Simulation summary

hexagonal Ca$_3$Mg$_3$In$_2$ (P$\bar{6}$2m), Mg$_{\mathrm{In}}$[0] center, 24-atom cell / HSE06 / density of states within about 0.4 eV of the Fermi level 0.483 states/eV per atom
ZrSnS3Se (P1), W substituting for Sn (5-fold site), 1 in 4 / r2SCAN-L / density of states within about 0.4 eV of the Fermi level 0.180 states/eV per atom
tetragonal Zr$_2$Fe$_2$In (P4/mbm), Ti$_{\mathrm{Zr}}$ center, 1 in 12 / r2SCAN+rVV10 (remark: doubtful) / density of states within about 0.4 eV of the Fermi level 0.700 states/eV per atom / spin polarisation near the Fermi level -9.53 % / net spin moment of the cell 19.77 μB / largest spin moment on one atom 2.360 μB
YRh3P (I4mm), neutral P interstitial, 25-atom cell / r2SCAN / density of states within about 0.4 eV of the Fermi level 0.470 states/eV per atom
tetragonal Sc$_4$ZrRh$_5$ (P4/mmm), Hf$_{\mathrm{Zr}}$ center, 1 in 4 / r2SCAN / density of states within about 0.4 eV of the Fermi level 0.536 states/eV per atom
Ru2Al3 (I4/mmm), Pt substituting for Al (next to 6 Al and 8 Ru), 3.7% Pt / mBEEF / density of states within about 0.4 eV of the Fermi level 0.268 states/eV per atom
Sr3ZrAl2O9 (P-3m1), neutral O vacancy (next to 1 Al and 1 Zr), 45-atom cell / r2SCAN / density of states within about 0.4 eV of the Fermi level 0.434 states/eV per atom
monoclinic PtCuTe$_4$ (P2/m), V$_{\mathrm{Cu}}$[0] center, 48-atom cell / PBEsol / density of states within about 0.4 eV of the Fermi level 0.521 states/eV per atom
tetragonal Sc$_4$HfRu (P4/mmm), W$_{\mathrm{Sc}}$ center (13-fold site), 1 in 16 / r2SCAN / density of states within about 0.4 eV of the Fermi level 1.004 states/eV per atom
monoclinic Ti$_{15}$Te$_{11}$Br (Cm) / r2SCAN / density of states within about 0.4 eV of the Fermi level 0.806 states/eV per atom
Ba3Ir4Ge16 (Fmmm), neutral Ge vacancy (site 4 of 4), 46-atom cell / PBEsol / density of states within about 0.4 eV of the Fermi level 0.430 states/eV per atom
Sr2Ir3CuGe4 (C222) / r2SCAN / density of states within about 0.4 eV of the Fermi level 0.548 states/eV per atom
hexagonal Y$_3$PtAl$_3$Si$_2$ (P$\bar{6}$2m), Y$_{\mathrm{Al}}$[0] center, 27-atom cell / HSE06 / density of states within about 0.4 eV of the Fermi level 0.318 states/eV per atom
hexagonal La$_3$TiBi$_5$ (P6$_3$/mcm), K$_{\mathrm{La}}$ center, 1 in 12 / HSE06 (remark: doubtful) / density of states within about 0.4 eV of the Fermi level 0.300 states/eV per atom
tetragonal Zr$_3$ZnIn$_2$ (P4/mmm), H$_{\mathrm{i}}$[0] center, 24-atom cell / PBEsol / density of states within about 0.4 eV of the Fermi level 0.675 states/eV per atom
tetragonal Sr$_2$Pd$_3$InSn$_4$ (P$\bar{4}$m2), V$_{\mathrm{Pd}}$[0] center (8-fold site), 30-atom cell / HSE06 / density of states within about 0.4 eV of the Fermi level 0.366 states/eV per atom